Calculated properties

Within r²SCAN with a full core hole, the O atom (of those within 4 Å) whose 1s level changes most at an O vacancy (charge +2) in In-Ga-O in the amorphous phase (In:Ga at. ratio 2:1) (remark: such values missed their lab check; a learned potential made the glass; some sites aren't minima in HSE06; some sites include a lasting rearrangement of the glass) is found to have a scatter (1σ) of the shift of the centroid of the O K-edge absorption (over 35 sites) of 0.32 eV, a shift of the centroid of the O K-edge absorption (relative to the same atom without the defect, mean over the 11 sites where it's bonded to 2 In and 1 Ga) of -0.10 eV, a shift of the centroid of the O K-edge absorption (relative to the same atom without the defect, mean over the 7 sites where it's bonded to 2 In and 2 Ga) of -0.12 eV, a shift of the centroid of the O K-edge absorption (relative to the same atom without the defect, mean over the 5 sites where it's bonded to 3 In) of -0.02 eV, a shift of the centroid of the O K-edge absorption (relative to the same atom without the defect, mean over the 6 sites where it's bonded to 3 In and 1 Ga) of -0.33 eV and a shift of the centroid of the O K-edge absorption (relative to the same atom without the defect, mean over the 4 sites where it's bonded to 1 In and 2 Ga) of 0.14 eV.